compound  symmetry  case  functional  ⟨vF⟩ [×10⁵ m/s]
La5Cu4As4O4Cl2  I4/mmm, No. 139  relaxed using the r2SCAN functional  r2SCAN  5.04